| compound | case | functional | remark | result |
|---|---|---|---|---|
| oxidation by aqueous peracetic acid (PAA) of the Ge–Ge bond in germanium modeled as a Ge(OH)F<sub>2</sub>–GeH<sub>3</sub> cluster | 3 further explicit waters, etchant at 1 mol/L, a second alternative to the lowest path found, multistep oxidation | r2SCAN-D4/SMD//B3LYP-D4 | this method missed its lab check; rough, as a constrained structure stands in for a saddle; ωB97M-V's barriers for Ge and SiGe are far above those from measured etch rates | effective activation Gibbs energy at 25 °C (maximum rise above the lowest preceding minimum, reactants included) 63.7 kJ mol⁻¹ |
| aqueous W-O scission with HF as the etching species (WO<sub>2</sub>(OH)-OWO<sub>2</sub>OH cluster for WO<sub>3</sub>) | 2 further explicit waters, etchant at 1 mol/L, an alternative to the lowest path found, a path on which the metal first binds the new group | r2SCAN-D4/SMD//B3LYP-D4 | this method missed its lab check; the vibrations don't confirm a saddle; the metal has fewer neighbors than in many solids, so may react far more easily than its film; the metal may hold too few waters; ωB97M-V's barriers on metals are below measured ones; forms with a further bridge, which can be much lower, were left out | effective activation Gibbs energy at 25 °C (maximum rise above the lowest preceding minimum, reactants included) 48.0 kJ mol⁻¹ |
| the aqueous cleavage of the Zn-O bond of Zn(OH)(H2O)2-OSn(OH)3 (a cluster model of an oxide of In, Ga, Zn or Sn, such as IGZO or ITO) by HF | 3 further explicit waters, etchant at 1 mol/L, a path on which the metal first binds the new group | LC-ωPBE-D3(BJ)/SMD//B3LYP-D4 | this method missed its lab check; the metal has fewer neighbors than in many solids, so may react far more easily than its film; the metal may hold too few waters; ωB97M-V's barriers on metals are below measured ones; forms with a further bridge, which can be much lower, were left out | effective activation Gibbs energy at 25 °C (maximum rise above the lowest preceding minimum, reactants included) 38.9 kJ mol⁻¹; base-10 logarithm of the per-bond Eyring rate in s⁻¹ at 25 °C and an etchant concentration of 1 mol L⁻¹ 6.0 |
| NH<sub>2</sub>O⁻-mediated Ge–Si bond scission in the SiGe model cluster Ge(SiH<sub>3</sub>)<sub>3</sub>-SiH<sub>3</sub> in water | 3 further explicit waters, etchant at 1 mol/L, an alternative to the lowest path found, direct path with no adduct | PBE0-D3(BJ)/SMD//B3LYP-D4 | this method missed its lab check; ωB97M-V's barriers for Ge and SiGe are far above those from measured etch rates | effective activation Gibbs energy at 25 °C (maximum rise above the lowest preceding minimum, reactants included) 156.1 kJ mol⁻¹ |